* CaAuGaAl (C2/m, no. 12): r2SCAN mean Bader basin volume V_Bader of Ca 13.5 Å³, mean Bader basin volume V_Bader of Au 30.9 Å³, mean Bader basin volume V_Bader of Ga 19.9 Å³, mean Bader basin volume V_Bader of Al 14.6 Å³
* CaSc5Au6 (Immm, no. 71): r2SCAN mean Bader basin volume V_Bader of Ca 12.8 Å³, mean Bader basin volume V_Bader of Sc 11.2 Å³, mean Bader basin volume V_Bader of Au 28.4 Å³
* Cu2SnS3 (Cmc2_1, no. 36): r2SCAN mean Bader basin volume V_Bader of Cu 13.9 Å³, mean Bader basin volume V_Bader of Sn 19.0 Å³, mean Bader basin volume V_Bader of S 24.4 Å³
* YNiBC (P4/nmm, no. 129): r2SCAN mean Bader basin volume V_Bader of Y 13.2 Å³, mean Bader basin volume V_Bader of Ni 12.1 Å³, mean Bader basin volume V_Bader of B 6.5 Å³, mean Bader basin volume V_Bader of C 16.4 Å³
* ScRh3Si7 (R-3c, no. 167): r2SCAN mean Bader basin volume V_Bader of Sc 10.9 Å³, mean Bader basin volume V_Bader of Rh 19.0 Å³, mean Bader basin volume V_Bader of Si 13.2 Å³
* NaCl-type HoP: r2SCAN mean Bader basin volume V_Bader of Ho 15.7 Å³, mean Bader basin volume V_Bader of P 29.0 Å³
* (C4H4N2)(C2I2F4) (P-1, no. 2): r2SCAN+rVV10 mean Bader basin volume V_Bader of C 8.2 Å³, mean Bader basin volume V_Bader of H 6.4 Å³, mean Bader basin volume V_Bader of N 15.2 Å³, mean Bader basin volume V_Bader of I 44.4 Å³, mean Bader basin volume V_Bader of F 14.9 Å³
* LaTiTa3O11 (C2, no. 5): r2SCAN mean Bader basin volume V_Bader of La 18.7 Å³, mean Bader basin volume V_Bader of Ti 7.1 Å³, mean Bader basin volume V_Bader of Ta 8.9 Å³, mean Bader basin volume V_Bader of O 13.4 Å³